DFT-PBE predicts that Cs2AuMnCl6 [P-3m1, #164] has an electronic DOS in a window of about ±0.2 eV centered on the Fermi energy of 0.538 states/eV per atom, a spin polarization near the Fermi level of 79.50 % and a maximum atom-resolved spin moment of 4.048 Bohr magnetons.
DFT-PBE gives Sr2CaTi2O7 [I4mm] a hole effective mass mh* harmonically averaged over directions of 1.361 m0.